At the r2SCAN+rVV10 level, a free-standing (111) film of 5 cation layers cut from cubic P-43m ZrO2 (at -1.5% biaxial strain, bare, held to its symmetry) (remark: not checked against measurements; keeps its phase only while its symmetry is held) shows a surface stress f along the 7.11 Å cell axis (f > 0 for tension) of 5.38 N/m, a surface stress perpendicular to the 7.11 Å cell edge (tensile positive) of 5.37 N/m and a magnitude of the shear component of the surface stress along the 7.11 Å axis of 0.01 N/m.
At the r2SCAN+rVV10 level, a vacuum-separated HfO2 (111) slab containing 4 cation planes and constructed from the non-centrosymmetric orthorhombic structure (space group Pca2_1) (polar direction c, 45 Å² surface cell with 1 F⁻ attached to the positive face and 1 O exchanged for F on the negative face) (remark: not checked against measurements) shows a surface stress f along the 7.11 Å cell axis (f > 0 for tension) of 4.17 N/m, a surface stress perpendicular to the 7.11 Å cell edge (tensile positive) of 3.29 N/m and a magnitude of the shear component of the surface stress along the 7.11 Å axis of 0.07 N/m.